First-principles data

crystal; space group; case; theory; result
Nb4InC2Se(11-20) slab; P-6m2, #187; 6.5 Å film; r2SCAN; "average nearest-neighbor distance ⟨d_NN⟩ 2.295 Å; film thickness measured between the outermost atomic centers 6.053 Å; minimum atomic pair distance r_min 2.085 Å"
Ba2Zr3O8(110) slab; C2/m, #12; 5.7 Å film; HSE06; "average nearest-neighbor distance ⟨d_NN⟩ 2.078 Å; film thickness measured between the outermost atomic centers 4.191 Å; minimum atomic pair distance r_min 1.877 Å"
AlPS4; C2/m; sheet, 1 layer; HSE06+D3; "average nearest-neighbor distance ⟨d_NN⟩ 2.088 Å; distance between the outermost atomic planes 3.675 Å; a 7.314 Å; b 10.80 Å"
ordered In0.5Ga0.5S(010) slab; P21/m, #11; 9.2 Å film; HSE06; "average nearest-neighbor distance ⟨d_NN⟩ 2.360 Å; film thickness measured between the outermost atomic centers 8.099 Å; minimum atomic pair distance r_min 2.142 Å"